Computed values

revTPSS run on In3SnPb2Sb3 [R3] finished: density of states within about 0.4 eV of the Fermi level = 0.406 states/eV per atom
DFT (r2SCAN) run on In6PAs5 [C222] finished: calculated band gap = 0.23 eV